{"compound": "a free-standing (110) film of 4 cation layers cut from rutile (P42/mnm) TiO2", "system": "2×1 cell, with 2 HCl taken up on each face per 38 Å² cell", "method": "r2SCAN+rVV10", "remark": "not checked against measurements", "surface stress f along the 5.90 Å cell axis (f > 0 for tension) [N/m]": -2.13, "surface stress component perpendicular to the 5.90 Å axis (positive in tension) [N/m]": 0.22, "magnitude of the surface stress fxy (x along the 5.90 Å cell edge) [N/m]": 0.01}